First-principles data

Q: What does PBEsol give for a (010)-oriented surface of cobalt nickel silicide CoNi3Si4 (Pmc2_1) (11.3 Å thick film)?
A: The work function is 4.35 eV.

Q: What does PBEsol give for a (110)-oriented surface of TaTcIrAl intermetallic (F-43m) (8.7 Å thick film)?
A: The work function is 4.72 eV.

Task: estimate the r2SCAN+SOC result for a (11-20)-oriented surface of barium strontium platinum silicide BaSrPtSi (R3m) (4.3 Å thick film).
Answer: work function 2.58 eV

Task: estimate the PBEsol result for the (001) surface of Zr2CoGe (P21/m) (13.7 Å film).
Answer: work function 2.99 eV

Task: estimate the PBEsol result for a thin film exposing the (110) face of Sr4RhAg2 intermetallic (thickness t ≈ 13 Å (ordered-cell indices), Ba substitution at the outermost Sr sites).
Answer: work function 2.41 eV

Q: What does PBEsol give for the Zr6C2N (110) surface (P4_2/mnm) (7.7 Å thick film)?
A: The work function is 3.32 eV.

Q: What does r²SCAN give for a thin film exposing the (110) face of MgZrNi2 intermetallic (around 9 angstroms thick, outermost magnesium swapped out for indium)?
A: The work function is 3.98 eV.

Q: What does HSE06 give for a (100)-oriented surface of Ru5Rh intermetallic (C2/m) (4.7 Å thick film)?
A: The work function is 4.54 eV.

Q: What does optB86b-vdW give for a (110)-oriented surface of hafnium telluride Hf3Te (I-4) (7.9 Å thick film)?
A: The work function is 3.99 eV.

Q: What does HSE06 give for a (010)-oriented surface of WRh2Co intermetallic (Ama2) (9.2 Å thick film) (remark: doubtful)?
A: The work function is 4.93 eV.

Q: What does r²SCAN give for a (001)-oriented surface of titanium molybdenum carbide Ti3MoC3 (Cmcm) (4.3 Å thick film)?
A: The work function is 3.84 eV.

Task: estimate the HSE06 result for As substituting for Te (site 2 of 3) in a sheet of Mo2STe3 (1 in 18) (remark: doubtful).
Answer: work function 5.39 eV

Task: estimate the r²SCAN result for a (110)-oriented surface of Mg3La4Sc intermetallic (P4/mmm) (5.5 Å thick film) (remark: doubtful: the cells may differ in a second way, such as a distortion that only some of them made, so their differences needn't come from the stated change).
Answer: work function 2.85 eV

Q: What does r2SCAN+SOC give for a (110)-oriented surface of yttrium rhodium germanide YRhGe (Pnma) (5.4 Å thick film)?
A: The work function is 3.51 eV.

Q: What does r²SCAN give for a (001)-oriented surface of neptunium silicide NpSi (Cmcm) (10.2 Å thick film)?
A: The work function is 4.14 eV.

Q: What does MS-PBEl give for a (110)-oriented surface of PaO2 (protactinium(IV) oxide) (Fm-3m) (9.5 Å thick film)?
A: The work function is 1.91 eV.

Task: estimate the PBEsol+SOC result for a (001)-oriented surface of UPt intermetallic (Cmcm) (4.0 Å thick film).
Answer: work function 3.86 eV

Q: What does HSEsol give for a thin film exposing the (010) face of Ir2Pt intermetallic (film thickness ~12 Å)?
A: The work function is 5.89 eV.

Task: estimate the PBEsol result for a (110) film of MnAl4 (about 9 Å thick ({210} on the underlying cubic axes), with Ga for the outermost Al).
Answer: work function 4.41 eV

Task: estimate the r²SCAN result for a thin film exposing the (100) face of TiIrAu intermetallic (~13 Å thick, indexed on the ordered crystal's axes).
Answer: work function 4.74 eV

Q: What does PBEsol give for a (110)-oriented surface of magnesium rhodium germanide Mg4Rh5Ge (P4/mmm) (8.6 Å thick film)?
A: The work function is 4.40 eV.

Q: What does PBEsol give for the (10-10) surface of LuAuIn (P-62m) (20.0 Å film)?
A: The work function is 3.86 eV.

Q: What does HSE06 give for the (100) surface of CaGe3 (I4/mmm) (7.6 Å film)?
A: The work function is 3.50 eV.

Task: estimate the GAM result for a thin film exposing the (10-10) face of Mg3Sc3Pd2Au intermetallic (~12 Å thick, indexed on the ordered crystal's axes).
Answer: work function 3.38 eV

Task: estimate the PBEsol result for a (100)-oriented surface of SrAu2Sn2 intermetallic (P4/nmm) (4.6 Å thick film).
Answer: work function 3.51 eV

Task: estimate the optB88-vdW result for a (001)-oriented surface of nickel hafnium arsenide NiHfAs2 (Pnma) (13.0 Å thick film).
Answer: work function 4.81 eV

Task: estimate the r²SCAN result for a (100)-oriented surface of Mg5In intermetallic (Amm2) (9.7 Å thick film).
Answer: work function 3.57 eV

Q: What does PBEsol give for a (100)-oriented surface of barium lanthanum oxide Ba3LaO4 (I4/mmm) (8.0 Å thick film)?
A: The work function is 2.21 eV.

Q: What does HSE06 give for a (001)-oriented surface of La3In2Ga2 intermetallic (C2/m) (7.8 Å thick film)?
A: The work function is 3.24 eV.

Q: What does r²SCAN give for the (100) surface of LaPtGa3 (I4mm) (6.5 Å film)?
A: The work function is 4.02 eV.

Q: What does BEEF-vdW give for a (100)-oriented surface of U2Ni2In intermetallic (P4/mbm) (11.2 Å thick film) (remark: doubtful)?
A: The work function is 3.49 eV.

Task: estimate the AM05 result for the (110) surface of Sc3Rh2Pt (P4/mmm) (9.1 Å film).
Answer: work function 3.46 eV